Simulation summary

- a-InGaZnO4 (low density, 5.53 g/cc), In atom (neighbours O at 2.06, 2.09, 2.28, 2.37 and 2.39 Å; H at 1.91 Å; nearest metal Zn at 3.15 Å; 1.91 Å from the defect) at an O vacancy holding one H (charge +1; as H on metal; the missing O was bonded to 2 In and 1 Zn; nearest metals In at 2.1 Å, In at 2.1 Å, Zn at 2.7 Å, Zn at 3.6 Å and Zn at 3.6 Å): LAK on r²SCAN geometries (remark: such values missed their lab check, which had only other elements; a learned potential made the glass; the sign means little, as η is near 1) quadrupole coupling C_Q of ¹¹⁵In -237 MHz, field-gradient asymmetry η 0.98